Q: What does optB88-vdW give for Sc substituting for Ta in TaWSe4 (P-6m2) (1 in 4)?
A: The average DOS within approximately ±0.4 eV of the Fermi level is 0.281 states/eV per atom.

Task: estimate the PBEsol result for Mo6GaSb (Pm-3).
Answer: average DOS within approximately ±0.4 eV of the Fermi level 0.531 states/eV per atom

Task: estimate the PBEsol result for LiPd5PtCd (P4/mmm).
Answer: average DOS within approximately ±0.4 eV of the Fermi level 0.802 states/eV per atom and enthalpy of mixing ΔH_mix from the P4/mmm end members LiPt6Cd and LiPd6Cd -21.85 meV atom⁻¹

Task: estimate the PBE result for a Ga-for-Ge substitution (site 2 of 5) in ordered Ge1.25Si0.75C (Pm) (10% Ga-doped).
Answer: average DOS within approximately ±0.4 eV of the Fermi level 0.076 states/eV per atom

Task: estimate the PBEsol result for a Hf-for-Nb substitution in MoW2Nb (P2/m) ((001) biaxial strain ε∥ = +1% (ordered-cell indexing), 25% Hf).
Answer: average DOS within approximately ±0.4 eV of the Fermi level 0.486 states/eV per atom

Task: estimate the rev-vdW-DF2 result for WNbSe2Te2 (P3m1).
Answer: average DOS within approximately ±0.4 eV of the Fermi level 0.466 states/eV per atom

Q: What does optB88-vdW give for a P-for-Se substitution (site 7 of 8) in MoTa3Se8 (Cm) (6.25% P-doped) (remark: doubtful: the cells may differ in a second way, such as a distortion that only some of them made, so their differences needn't come from the stated change)?
A: The average DOS within approximately ±0.4 eV of the Fermi level is 0.558 states/eV per atom.

Q: What does PBEsol give for a Pb-for-In substitution (site 3 of 3) in In8CoLa2 (P4/mmm) (12.5% Pb-doped)?
A: The average DOS within approximately ±0.4 eV of the Fermi level is 0.520 states/eV per atom.

Q: What does PBEsol give for stage-1 LiC6 (at a (0001) biaxial strain of -3%)?
A: The average DOS within approximately ±0.4 eV of the Fermi level is 0.161 states/eV per atom.

Task: estimate the PBE result for CSi2 (C2/m).
Answer: average DOS within approximately ±0.4 eV of the Fermi level 0.179 states/eV per atom

Task: estimate the PBEsol result for Ti substituting for Hf in Hf2CO (R-3m) (1 in 14).
Answer: average DOS within approximately ±0.4 eV of the Fermi level 0.284 states/eV per atom

Q: What does LDA give for ordered FeTe1.75S0.25 (R3)?
A: The average DOS within approximately ±0.4 eV of the Fermi level is 0.454 states/eV per atom.

Q: What does PBEsol give for a neutral C vacancy (next to 2 Hf and 4 Ta) in HfTa3C4 (Pm-3m) (32-atom cell)?
A: The average DOS within approximately ±0.4 eV of the Fermi level is 0.305 states/eV per atom.

Q: What does WC give for WNbO4 (P21/c)?
A: The average DOS within approximately ±0.4 eV of the Fermi level is 0.927 states/eV per atom.

Task: estimate the PBEsol result for a neutral interstitial O atom in NiFeB2 (I-4m2) (32-atom supercell).
Answer: average DOS within approximately ±0.4 eV of the Fermi level 0.542 states/eV per atom, spin polarisation near the Fermi level -23.22 %, total magnetization of the cell 4.926 μ_B and max. atomic spin moment ms 1.144 μ_B

Task: estimate the PBE result for Ru3HgB (Pm-3m).
Answer: average DOS within approximately ±0.4 eV of the Fermi level 1.118 states/eV per atom, spin polarisation near the Fermi level -15.48 % and max. atomic spin moment ms 0.545 μ_B

Q: What does PBEsol give for a neutral Cu vacancy in MgCu4Sn (F-43m) (24-atom cell)?
A: The average DOS within approximately ±0.4 eV of the Fermi level is 0.293 states/eV per atom.

Task: estimate the PBEsol result for ordered W0.5Mo0.5Si2 (Cmmm).
Answer: average DOS within approximately ±0.4 eV of the Fermi level 0.125 states/eV per atom

Q: What does RPBE give for TaW7 (P-4m2)?
A: The average DOS within approximately ±0.4 eV of the Fermi level is 0.468 states/eV per atom.

Task: estimate the PBE+D3(BJ) result for SnTaSe4 (C2/m).
Answer: average DOS within approximately ±0.4 eV of the Fermi level 0.326 states/eV per atom

Q: What does r²SCAN give for a Hf-for-K substitution in Cu4KSe3 (P4/mmm) (1 out of 4)?
A: The average DOS within approximately ±0.4 eV of the Fermi level is 0.231 states/eV per atom.

Task: estimate the TPSS result for a neutral Mo antisite on the Ti site in MoTiN2 (Pmm2) (32-atom supercell).
Answer: average DOS within approximately ±0.4 eV of the Fermi level 0.193 states/eV per atom

Task: estimate the r²SCAN result for Ag2Mg (Fd-3m).
Answer: average DOS within approximately ±0.4 eV of the Fermi level 0.386 states/eV per atom

Task: estimate the PBE result for AuW3 (Fm-3m).
Answer: average DOS within approximately ±0.4 eV of the Fermi level 1.041 states/eV per atom